[GGA-PBEsol] Ti2Zr2CN3 in R-3m, no. 166, on the lattice of Hf2Zr2CN3: calculated band gap Eg = 0.00 eV
[HSE] Cu7Sn3 in C2/m, no. 12, +1.5% uniaxial strain along [001]: calculated band gap Eg = 0.00 eV
[r2SCAN+D3(BJ)] Zr2TaTe6 in C2/m, no. 12: calculated band gap Eg = 0.00 eV
[N12] ZrGa2-type TiAl2, +1.5% biaxial strain in the (100) plane: calculated band gap Eg = 0.00 eV
[r2SCAN+D3(BJ)] C2H6S2 in P212121, no. 19: calculated band gap Eg = 4.36 eV
[N12] Zn2TiO4 in P4122: calculated band gap Eg = 2.49 eV; vs measured: Zn2TiO4 (cubic inverse spinel, Fd-3m): optical gap = 3.56 eV (direct Tauc plot, phase assigned within multiphase powder, diffuse reflectance Tauc plot)
[HSE] In4Al2N5P in P3m1, no. 156: calculated band gap Eg = 0.00 eV
[HSE] NiPbH6 in R-3m, no. 166, -1.2% biaxial strain in the (10-10) plane: calculated band gap Eg = 3.08 eV
[HSEsol] ReTe2 in P-6m2: calculated band gap Eg = 0.00 eV
[GGA-PBEsol] YFeNi4 in F-43m, no. 216: calculated band gap Eg = 0.00 eV
[PBE0-1/3] In2Al5As4P3 in R3m, no. 160, at 2 GPa: calculated band gap Eg = 2.53 eV
[mTASK] calcium carbide (CaC2) in P42/mnm, no. 136: calculated band gap Eg = 3.44 eV